Calculated properties

compound	symmetry	method	surface energy γ [J m-2]
(310) cubic Tl3TaSe4 surface	No. 217	r2SCAN+rVV10	0.37